First-principles data

a Ge dangling bond (backed by two Ge and one Si) with added H near the interface of SiO2 on relaxed Si0.25Ge0.75(001) (0.5 angstroms inside the Si₀.₂₅Ge₀.₇₅ from interface 2) was studied in HISS (remark: one site in one model; shallow levels aren't counted; a lower structure may be missing), where its charge state with the lowest formation energy at every Fermi level in the Si₀.₂₅Ge₀.₇₅ gap equals 0.00 e.